Computed values

1. reaction AlH2(acac)* → AlH(acac)* + H* on Al-terminated Ni2Al3(10-11), acac: acetylacetonate: harmonic transition-state theory on r2SCAN+rVV10//rev-vdW-DF2 (remark: the same calculation in rev-vdW-DF2 missed its lab check on barriers) 300 °C reverse rate constant per site at unit coverages, log10(k/s⁻¹) 9.6, log10 of the reactive sticking coefficient at 300 °C 0.0
2. the reaction AlCpCl2* → AlCl2* + (Cp)* on Al/Ru-terminated RuAl(110): harmonic transition-state theory on RPBE//rev-vdW-DF2 (remark: a lower minimum than the products' lies just after the saddle) 300 °C reverse rate constant per site at unit coverages, log10(k/s⁻¹) 8.8
3. C2H6* → 2 CH3* on Pt(111): harmonic transition-state theory on RPBE//rev-vdW-DF2 300 °C reverse rate constant per site at unit coverages, log10(k/s⁻¹) -9.3, log10 of the reactive sticking coefficient at 300 °C -26.9
4. the reaction H2* → 2 H* on Ir(211) precovered with 2.2 hfac per nm², 1.82 nm² cell, hfac: hexafluoroacetylacetonate: harmonic transition-state theory on rev-vdW-DF2 (remark: this method missed its lab check on clean surfaces' barriers; the saddle is mainly another motion than the bond's breaking) 300 °C reverse rate constant per site at unit coverages, log10(k/s⁻¹) 6.2
5. decomposition step of surface-bound cyclic CH(CH3)CH2CH2CH2CH2 to cyclic C(CH3)CH2CH2CH2CH2 plus adsorbed H on Hf/N-terminated HfN(100): harmonic transition-state theory on RPBE//rev-vdW-DF2 300 °C reverse rate constant per site at unit coverages, log10(k/s⁻¹) -3.7, log10 of the reactive sticking coefficient at 300 °C -23.3
6. reaction CH* → C* + H* on Ni-terminated δ-Ni2Si(100) (axes b < a < c) precovered with 13.4 Si per nm², periodic surface cell of 1.05 square nanometres: harmonic transition-state theory on RPBE//rev-vdW-DF2 (remark: the surface itself rearranges) 300 °C reverse rate constant per site at unit coverages, log10(k/s⁻¹) 1.0
7. Si3H8(ad) → SiH3SiH2SiH2(ad) + H(ad) on Ni/Si-terminated NiSi(111) precovered with CO at 8.6 × 10¹⁴ cm⁻², periodic surface cell of 1.16 square nanometres: harmonic transition-state theory on RPBE//rev-vdW-DF2 (remark: the surface itself rearranges; the layer rearranges into a higher form than its reference, and a lower one may exist; the saddle is mainly another motion than the bond's breaking) 300 °C reverse rate constant per site at unit coverages, log10(k/s⁻¹) -3.2, log₁₀ of the reaction probability per gas-surface collision at 300 °C, without blocking by the layer -21.0
8. the reaction Ru(PF3)5* → Ru(PF3)4* + PF3* on Ru(0001) precovered with 2.5 I per nm², 1.59 nm² cell: harmonic transition-state theory on rev-vdW-DF2 (remark: this method missed its lab check on clean surfaces' barriers; an adsorbed state may be short-lived; the layer rearranges into a lower form than its reference; the layer has a lower arrangement that the search missed; the search may have missed a lower arrangement of the layer; the saddle is mainly another motion than the bond's breaking; further bonds break past the saddle) 300 °C reverse rate constant per site at unit coverages, log10(k/s⁻¹) -18.6
9. dissociation of adsorbed CH3OH to adsorbed CH3 and OH on the Mo(110) surface with (CH3)3CN preadsorbed at a coverage of 2.9 nm⁻², periodic surface cell of 1.75 square nanometres: harmonic transition-state theory on RPBE//rev-vdW-DF2 (remark: a structure isn't fully relaxed; a lower path, on which other bonds change too, may exist) 300 °C reverse rate constant per site at unit coverages, log10(k/s⁻¹) -11.5, log₁₀ of the reaction probability per gas-surface collision at 300 °C, without blocking by the layer -17.1
10. reaction Al(N(CH3)2)2(EtCp)* → Al(N(CH3)2)2* + (EtCp)* on Al-terminated NiAl(100): harmonic transition-state theory on rev-vdW-DF2 (remark: this method missed its lab check on barriers; the barrier may be far too high, as the path may not begin at the reactant's lowest pose; an earlier saddle may be higher; no saddle was found on the path) 300 °C reverse rate constant per site at unit coverages, log10(k/s⁻¹) 5.3, log10 of the reactive sticking coefficient at 300 °C 0.0
11. SiH2Cl2* → SiHCl2* + H* over Si-terminated CoSi2(111) in the presence of 1.8 PF3 per nm², periodic surface cell of 1.12 square nanometres: harmonic transition-state theory on RPBE//rev-vdW-DF2 300 °C reverse rate constant per site at unit coverages, log10(k/s⁻¹) 2.4, log₁₀ of the reaction probability per gas-surface collision at 300 °C, without blocking by the layer -10.8
12. NH_ads → H_ads + N_ads on Ti5Si3(0001), Si/Ti-terminated: harmonic transition-state theory on optB88-vdW//rev-vdW-DF2 (remark: the same calculation in rev-vdW-DF2 missed its lab check on barriers; the program warned about an electronic state; an adsorbed atom has sunk below the surface) 300 °C reverse rate constant per site at unit coverages, log10(k/s⁻¹) -19.9
13. reaction HfCpCl3* + SiCl3* → HfCpCl2* + SiCl4* on Si-terminated HfSi(210) (axes b < c < a): harmonic transition-state theory on optB88-vdW//rev-vdW-DF2 (remark: the same calculation in rev-vdW-DF2 missed its lab check on barriers; a lower minimum than the products' lies just after the saddle) 300 °C reverse rate constant per site at unit coverages, log10(k/s⁻¹) 13.1
14. the reaction Si3H8* → SiH3SiH2SiH2* + H* on Si-terminated tetragonal WSi2(112) precovered with 12.9 O per nm², 1.24 nm² cell: harmonic transition-state theory on rev-vdW-DF2 (remark: this method missed its lab check on clean surfaces' barriers; the surface itself rearranges; may include a further rebuilding of the surface) 300 °C reverse rate constant per site at unit coverages, log10(k/s⁻¹) 0.4, log₁₀ of the reaction probability per gas-surface collision at 300 °C, without blocking by the layer -9.2
15. the reaction Rh(hfac)* + O* → Rh(CF3C(O)CC(CF3)O)* + OH* on Rh(100), hfac: hexafluoroacetylacetonate: harmonic transition-state theory on RPBE//rev-vdW-DF2 (remark: a bond is so stretched that an adsorbate may be little more than its pieces; a ligand is bound by another atom than usual; the barrier may be too low, as DFT didn't follow the whole path) 300 °C reverse rate constant per site at unit coverages, log10(k/s⁻¹) 0.7
16. the reaction MoN(PF3)* → MoN* + PF3* on Mo/N-terminated β-Mo2N(001): harmonic transition-state theory on r2SCAN+rVV10//rev-vdW-DF2 (remark: the same calculation in rev-vdW-DF2 missed its lab check on barriers; no saddle was found on the path) 300 °C reverse rate constant per site at unit coverages, log10(k/s⁻¹) 9.4
17. reaction Ti(C2H5)CpCl2* → TiCpCl2* + C2H5* on Al-terminated Al3Ti(110): harmonic transition-state theory on RPBE//rev-vdW-DF2 (remark: no saddle was found on the path) 300 °C reverse rate constant per site at unit coverages, log10(k/s⁻¹) 1.4
18. surface step Mo(C6H6)2* → Mo(C6H6)* + C6H6* on molybdenum/silicon-terminated tetragonal MoSi2(110): harmonic transition-state theory on RPBE//rev-vdW-DF2 (remark: DFT didn't follow the whole path) 300 °C reverse rate constant per site at unit coverages, log10(k/s⁻¹) -17.5, log10 of the reactive sticking coefficient at 300 °C -22.9
19. reaction SiH3Cl* → SiH2Cl* + H* on Si-terminated MnP-type RhSi(011) (axes b < a < c) precovered with 4.4 CH2CHCH2 per nm², periodic surface cell of 1.58 square nanometres: harmonic transition-state theory on rev-vdW-DF2 (remark: this method missed its lab check on clean surfaces' barriers; the layer rearranges into a higher form than its reference, and a lower one may exist; DFT didn't follow the whole path) 300 °C reverse rate constant per site at unit coverages, log10(k/s⁻¹) 0.1, log₁₀ of the reaction probability per gas-surface collision at 300 °C, without blocking by the layer -7.9
20. breakup of surface-bound SiCl3I into an adsorbed SiCl2I fragment and one chlorine adatom on the scandium/silicon-terminated (010) face of ScSi (c the shortest axis, b the longest): harmonic transition-state theory on RPBE//rev-vdW-DF2 (remark: it probably has a faster way to split; only an estimate, as no saddle converged; a reactant or product has no intact minimum) 300 °C reverse rate constant per site at unit coverages, log10(k/s⁻¹) -17.4
21. H loss from adsorbed AlH(CH3)2 to give Al(CH3)2* and H* on the Al/Ir termination of IrAl(110) in the presence of preadsorbed Ir (15.6 atoms nm⁻²), periodic surface cell of 1.02 square nanometres: harmonic transition-state theory on RPBE//rev-vdW-DF2 (remark: an adsorbed state may be short-lived) 300 °C reverse rate constant per site at unit coverages, log10(k/s⁻¹) 8.9
22. reaction Rh(CH2CHCH2)(CO)* → Rh(CO)* + CH2CHCH2* on Al/Rh-terminated RhAl(110) precovered with 4.9 AlCl per nm², periodic surface cell of 1.01 square nanometres: harmonic transition-state theory on optB88-vdW//rev-vdW-DF2 (remark: the same calculation in rev-vdW-DF2 missed its lab check on clean surfaces' barriers) 300 °C reverse rate constant per site at unit coverages, log10(k/s⁻¹) 6.1
23. Co(tmeda)(CH3)Cl(ads) + H(ads) → Co(tmeda)Cl(ads) + CH4(ads) on Co(0001), tmeda: tetramethylethylenediamine: harmonic transition-state theory on rev-vdW-DF2 (remark: this method missed its lab check on barriers; a pose with a barely broken bond is lower; the barrier may be far too high, as the path may not begin at the reactant's lowest pose; only an estimate, as no saddle converged; further bonds break past the saddle) 300 °C reverse rate constant per site at unit coverages, log10(k/s⁻¹) -6.9
24. reaction (Cp)* → cyclo[CCHCHCHCH]* + H* on Si-terminated PtSi(011) (axes b < a < c) precovered with 15.8 Si per nm², periodic surface cell of 1.58 square nanometres: harmonic transition-state theory on optB88-vdW//rev-vdW-DF2 (remark: the same calculation in rev-vdW-DF2 missed its lab check on clean surfaces' barriers; the surface itself rearranges; the layer rearranges into a lower form than its reference; an adsorbed state may be short-lived; the search may have missed a lower arrangement of the layer) 300 °C reverse rate constant per site at unit coverages, log10(k/s⁻¹) -1.4